Simulation summary

TiO₂ in its anatase form, (101)-oriented film under +0.5% biaxial strain, space group C2/m by LDA (remark: not checked against measurements) -> energy cost of straining the stress-free cell 1.7 meV per formula unit, average in-plane stress σ_avg (> 0 for tension) 1.5 GPa